Compound; Space group; System; Theory; Remark; Density of states within about 0.2 eV of the Fermi level [states/eV per atom]
Y₂IrGe; -; (010) thin film, approximately 8 Å thick, indexed in the unit cell of the ordered structure; LDA; -; 0.798
IrIn2; I4/mcm; (101) surface, 6.4 Å film; HSE06; -; 0.392
tetragonal Al₈Si; I4/mmm; -; PBEsol; doubtful; 0.391
(112̄0)-oriented rhombohedral Cu₃Al₄ surface; R3̄m; t_film = 7.0 Å; LDA; -; 0.426